crystal; symmetry; system; method; remark; extinction coefficient at 589 nm
orthorhombic CdPb3Se4; Amm2; at p = 2 GPa; GW (G₀W₀@HSE06); doubtful; 0.872